First-principles data

When an O atom (bonded to 3 In; 3.21 Å from the defect) at an O vacancy (charge 0; the missing O was bonded to 3 In and 1 Zn; nearest metals In at 2.0 Å, In at 2.2 Å, In at 2.5 Å, Zn at 3.3 Å and In at 3.5 Å) in amorphous In-Zn oxide (In:Zn = 5:1) is calculated with DFT-r2SCAN (remark: not checked against measurements; a learned potential made the glass; it may ionize in a larger cell; with the core hole its sign may differ), the initial-state oxygen 1s core-electron binding energy minus its mean value in the film without defects is 0.31 eV and the initial-state O 1s core-level shift (CLS) from the same atom's binding energy in the pristine structure is 0.03 eV.

When the step 1,3-cyclohexadiene* → cyclo[CH2CHCHCHCHCH]* + H* on Ir(111) bearing a precoverage of 2.9 CH2CHCH2 per nm² (1.03 nm² cell, chd: 1,3-cyclohexadiene) is calculated with harmonic transition-state theory on optB88-vdW//rev-vdW-DF2 (remark: the same calculation in rev-vdW-DF2 missed its lab check on clean surfaces' barriers; the layer rearranges into a higher form than its reference, and a lower one may exist; any barrier to entering the layer is left out; may be too fast, as any rise to the separated fragments isn't counted), the log10 of the reactive uptake coefficient at 300 °C, excluding site blocking by the layer is 0.0.

When the reaction TiCl4 → TiCl3* + Cl* (dissociative adsorption) on clean GaAs(110) (1.35 nm² supercell) is calculated with rev-vdW-DF2//r2SCAN+rVV10 (remark: r2SCAN+rVV10 missed its lab check on barriers), the activation barrier from the adsorbed state is 0.20 eV, the ΔE_TS with reactants at infinite separation as reference is -0.53 eV, the reverse barrier is 0.28 eV and the E_a,overall (largest energy increase from any state to a later one) is 0.20 eV.

When a 5-atom Cu cluster on Si(100)-(2×1):Cl with one Cl on each dimer atom (most stable structure located, not reacted with the substrate) is calculated with DFT-PBEsol (remark: the same calculation in r2SCAN+rVV10 missed its lab check; an atom lies within the surface; includes the cost of raising sunken adatoms to the surface; rests on an intact structure that is metastable against reacting with the surface), the energy per atom to break the cluster up completely into isolated adatoms on the surface is 0.37 eV and the detachment energy of one atom to an isolated adatom is 0.48 eV.

We ran G0W0@ωB97X-D3(BJ)//ωB97X-D3(BJ) on gaseous TiS (name: titanium monosulfide) (remark: not checked against measurements) and found that its E_B of occupied level 1 (numbered from the HOMO, degenerate levels grouped) is 7.3 eV, its E_B of occupied level 2 (numbered from the HOMO, degenerate levels grouped) is 8.1 eV, its E_B of occupied level 3 (numbered from the HOMO, degenerate levels grouped) is 8.8 eV, its E_B of occupied level 4 (numbered from the HOMO, degenerate levels grouped) is 8.8 eV, its E_B of occupied level 5 (numbered from the HOMO, degenerate levels grouped) is 9.4 eV and its E_B of occupied level 6 (numbered from the HOMO, degenerate levels grouped) is 9.5 eV.

When a carbon–hafnium defect pair (C_{Si}–Hf_{Si}) in beta-Si3N4 (net magnetization 0 μB (q = -2), 1 μB (q = -3)) is calculated with DFT-r2SCAN (remark: it has rearranged away from the named sites; such barriers missed their lab check, and real ones can be far lower), the classical thermal barrier for electron capture from the 1D configuration-coordinate model, starting charge state -2 is 0.02 eV and the Marcus-theory energy barrier to electron capture, initial charge -2 is 0.01 eV.

When the V_Hf–C complex in cubic HfN in Fm-3m, No. 225 (C coordinated to 1 N, host N in off-lattice positions) is calculated with DFT-r2SCAN, the lowest of the three local vibrational mode energies of C (host atoms fixed) is 80 meV, the C vibrational energy ħω (middle of three modes, frozen host lattice) is 80 meV and the vibrational quantum hν of C in a rigid host (stiffest of three modes) is 144 meV.

When a polar Pca2_1 Hf0.5Zr0.5O2(001) slab between the N faces of two TiN(111) electrodes shorted together (8 cation planes thick, ordered alloy, rock-salt TiN strained to fit the film, abrupt single-domain model, polarization counted from cubic fluorite, with 1 O removed for each outermost cation at its top interface) is calculated with RPBE on r2SCAN+rVV10 geometries (remark: not checked against measurements; an electrode reconstructed; such voltages were far off in lab checks, mostly with the wrong sign), the built-in voltage V_bi (top minus bottom electron barrier, D = 0) is -1.19 V.